{"formula": "tungsten titanium molybdenum carbide (WTi3Mo2C6)", "sg": "C2/m, monoclinic", "case": "(1 0 0) surface plane, 9.2 Å thin film", "xc": "vdW-DF2", "electronic density of states near the Fermi level (within about 0.2 eV) [states/eV per atom]": 0.439}
{"formula": "hafnium silver antimonide (Hf6AgSb2)", "sg": "P-62m, hexagonal", "case": "(10-10) surface plane, 20.0 Å thin film", "xc": "r2SCAN", "surface energy γ [J/m2]": 1.74}